Computed values

With r2SCAN-D4//PBE0-D3(BJ), we obtain for the gas-phase reaction SiMe2(NMe2)2 + H2O → SiMe2(NMe2)(OH) + HNMe2 (remark: not checked against measurements) a reaction enthalpy at 298 K of -46.3 kJ/mol.

With CCSD(T)//PBE0-D3(BJ), we obtain for the gas-phase reaction Ti(N(CH3)2)3Cp → Ti(N(CH3)2)3 + Cp (remark: not checked against measurements) a reaction enthalpy at 298 K of 363.6 kJ/mol.

With ωB97M(2)//PBE0-D3(BJ), we obtain for the gas-phase reaction Cu(acac)2 + NH3 → Cu(NH2)(acac) + Hacac (acac: acetylacetonato) (remark: not checked against measurements) a reaction enthalpy at 298 K of 102.1 kJ/mol.

With optB88-vdW//PBE0-D3(BJ), we obtain for the gas-phase reaction Mo(PhEt)2 → Mo(PhEt) + PhEt (PhEt: ethylbenzene) (remark: not checked against measurements) a reaction enthalpy at 298 K of 349.9 kJ/mol.

Calculations on the gas-phase reaction Mo(N(CH3)2)4 + cyclo[CH2SiH2CH2SiH2] → Mo(CH2SiH2CH2SiH2N(CH3)2)(N(CH3)2)3 (second reactant: a molecular model of a carbosilane ring of two Si; surface modeled: a low-k organosilicate) with PW6B95-D3(BJ)//ωB97X-D3(BJ) (remark: not checked against measurements) yield a reaction enthalpy at 298 K of -58.3 kJ/mol.

Calculations on the gas-phase reaction SnMe3(iBu) → SnHMe3 + Me2C=CH2 with ωB97M-V//PBE0-D3(BJ) (remark: not checked against measurements) yield a reaction enthalpy at 298 K of 89.2 kJ/mol, a Gibbs energy of reaction at 298 K and 1 bar of 42 kJ/mol, a Gibbs energy of reaction at 500 K and 1 bar of 7 kJ/mol and a Gibbs energy of reaction at 700 K and 1 bar of -28 kJ/mol.

Calculations on the gas-phase reaction HiPr-amd → CH3CH(CH3)NHC(CH3)NH + CH3CHCH2 (HiPr-amd: N,N'-diisopropylacetamidine) with r2SCAN-D4//PBE0-D3(BJ) (remark: not checked against measurements) yield a reaction enthalpy at 298 K of 75.8 kJ/mol.

Calculations on the gas-phase ligand exchange NbCl5 + AlH(CH3)2 → NbHCl4 + Al(CH3)2Cl with PBE0-D3(BJ)//ωB97X-D3(BJ) (remark: not checked against measurements) yield a reaction enthalpy at 298 K of -69.5 kJ/mol.

Calculations on the gas-phase oxidative addition RhCl(CO)2 + SiH4 → RhH(SiH3)Cl(CO)2 with r2SCAN-D4//ωB97X-D3(BJ) (remark: the same calculation in ωB97M-V missed its lab check on transition metals' reaction enthalpies) yield a reaction enthalpy at 298 K of -78.8 kJ/mol.

With ωB97M-V//ωB97X-D3(BJ), we obtain for the gas-phase reaction Si(CH3)3(OCH3) + Si(O)(OSiH3)2 → Si(CH3)3(OSi(OCH3)(OSiH3)2) (second reactant: a molecular model of a silanone, which is an Si=O; surface modeled: silica) (remark: not checked against measurements) a reaction enthalpy at 298 K of -327.8 kJ/mol, a Gibbs energy of reaction at 100 °C and 1 bar of -261.5 kJ/mol, a Gibbs energy of reaction at 200 °C and 1 bar of -242.5 kJ/mol, a Gibbs energy of reaction at 300 °C and 1 bar of -223.5 kJ/mol and a Gibbs energy of reaction at 400 °C and 1 bar of -204.4 kJ/mol.

Calculations on the protonolysis reaction Pt(CH2CHCH2)2(g) + HCOOH(g) → Pt(CH2CHCH2)(HCOO)(g) + CH3CHCH2(g) with PW6B95-D3(BJ)//ωB97X-D3(BJ) (remark: the same calculation in ωB97M-V missed its lab check on transition metals' reaction enthalpies) yield a reaction enthalpy at 298 K of -7.3 kJ/mol.

With CCSD(T)//PBE0-D3(BJ), we obtain for the gas-phase reaction Pb(OMe)2 → PbH(OMe) + HCHO (remark: not checked against measurements) a reaction enthalpy at 298 K of 145.0 kJ/mol.

Calculations on the bimolecular gas-phase abstraction step NH2 + AlH(CH3)2 → NH3 + AlH(CH2)(CH3) with r2SCAN-D4//ωB97X-D3(BJ) yield a reaction enthalpy at 298 K of -36.1 kJ/mol.

Calculations on the protonolysis reaction Ga(C2H5)3(g) + HI(g) → Ga(C2H5)2I(g) + C2H6(g) with PBE0-D3(BJ)//ωB97X-D3(BJ) yield a reaction enthalpy at 298 K of -173.9 kJ/mol.

Calculations on the gas-phase reaction AlH2(MeCp) → AlH + MeCpH (MeCpH: 1-methylcyclopentadiene) with r2SCAN+rVV10//PBE0-D3(BJ) (remark: not checked against measurements) yield a reaction enthalpy at 298 K of 234.2 kJ/mol.

Calculations on the gas-phase silylation SiHCl3 + SiH4 → SiH3SiCl3 + H2 with PW6B95-D3(BJ)//ωB97X-D3(BJ) (remark: not checked against measurements) yield a reaction enthalpy at 298 K of 7.3 kJ/mol.

With ωB97M-V//PBE0-D3(BJ), we obtain for the gas-phase reaction Si(OEt)4 → SiH(OEt)3 + MeCHO (remark: not checked against measurements) a reaction enthalpy at 298 K of 185.9 kJ/mol, a Gibbs energy of reaction at 298 K and 1 bar of 126 kJ/mol, a Gibbs energy of reaction at 500 K and 1 bar of 83 kJ/mol and a Gibbs energy of reaction at 700 K and 1 bar of 41 kJ/mol.

Calculations on the gas-phase reaction AlBr2Cl → AlBrCl + Br with ωB97M(2)//PBE0-D3(BJ) (remark: not checked against measurements) yield a reaction enthalpy at 298 K of 410.0 kJ/mol.

With RPBE//PBE0-D3(BJ), we obtain for the gas-phase reaction TiCl3 → TiCl2 + Cl a reaction enthalpy at 298 K of 440.7 kJ/mol.

With ωB97M(2)//PBE0-D3(BJ), we obtain for the gas-phase reaction Ta(NEtMe)5 + H2S → Ta(NEtMe)4(SH) + HNEtMe (remark: not checked against measurements) a reaction enthalpy at 298 K of -35.1 kJ/mol.

With ωB97M(2)//PBE0-D3(BJ), we obtain for the gas-phase reaction Al(N(CH3)2)2(Me-amd) → Al(CH3NCH2)(N(CH3)2)(Me-amd) + H (Me-amd: N,N'-dimethylacetamidinate) (remark: not checked against measurements) a reaction enthalpy at 298 K of 371.0 kJ/mol.

Calculations on the protonolysis reaction Rh(CH2CHCH2)3 + (CH3)2NNH2 → Rh(CH3N(CH3)NH)(CH2CHCH2)2 + CH3CHCH2 in the gas phase with r2SCAN-D4//ωB97X-D3(BJ) (remark: the same calculation in ωB97M-V missed its lab check on transition metals' reaction enthalpies) yield a reaction enthalpy at 298 K of 6.0 kJ/mol.

With PW6B95-D3(BJ)//ωB97X-D3(BJ), we obtain for the bimolecular gas-phase abstraction step SiH3 + InCl3 → SiH3Cl + InCl2 a reaction enthalpy at 298 K of -104.2 kJ/mol.

Calculations on the gas-phase reaction GaCp + H2O → Ga(OH) + CpH with PBE0-D3(BJ) (remark: not checked against measurements) yield a reaction enthalpy at 298 K of 55.2 kJ/mol and a reaction entropy at 298 K and 1 bar of 29 J/(mol K).

Calculations on the gas-phase reaction cyclo[C(CHCH2)CHCHCHCHCH] → cyclo[C(CHCH)CHCHCHCHCH] + H with r2SCAN-D4//PBE0-D3(BJ) (remark: not checked against measurements) yield a reaction enthalpy at 298 K of 442.1 kJ/mol.

Calculations on the gas-phase reaction SeHPh → Se + C6H6 with r2SCAN-D4//PBE0-D3(BJ) (remark: not checked against measurements) yield a reaction enthalpy at 298 K of 165.6 kJ/mol.

With CCSD(T)//PBE0-D3(BJ), we obtain for the gas-phase reaction SiH3(NHtBu) → SiH3(NH2) + Me2C=CH2 (remark: not checked against measurements) a reaction enthalpy at 298 K of 62.0 kJ/mol.

With r2SCAN-D4//ωB97X-D3(BJ), we obtain for the gas-phase oxidative addition Pt(CH3)2(CO) + SiH4 → PtH(SiH3)(CH3)2(CO) (remark: the same calculation in ωB97M-V missed its lab check on transition metals' reaction enthalpies; the bond is only partly broken in the product) a reaction enthalpy at 298 K of -83.4 kJ/mol.

With ωB97M-V//PBE0-D3(BJ), we obtain for the gas-phase reaction SiMe3(NC4H8) + HF → SiMe3F + pyrrolidine (NC4H8: pyrrolidino) (remark: not checked against measurements) a reaction enthalpy at 298 K of -88.4 kJ/mol, a Gibbs energy of reaction at 298 K and 1 bar of -95 kJ/mol, a Gibbs energy of reaction at 500 K and 1 bar of -101 kJ/mol and a Gibbs energy of reaction at 700 K and 1 bar of -107 kJ/mol.

With r2SCAN-D4//PBE0-D3(BJ), we obtain for the gas-phase reaction CH3OH → CH3 + OH a reaction enthalpy at 298 K of 356.9 kJ/mol.

Calculations on the gas-phase reaction GaMe2(OMe) → GaHMe2 + HCHO with PBE0-D3(BJ) (remark: not checked against measurements) yield a reaction enthalpy at 298 K of 162.6 kJ/mol and a reaction entropy at 298 K and 1 bar of 149 J/(mol K).

With CCSD(T)//PBE0-D3(BJ), we obtain for the gas-phase reaction RhCp(C2H4)2 + H2 → RhH(C2H4)2 + CpH (remark: not checked against measurements) a reaction enthalpy at 298 K of 182.1 kJ/mol.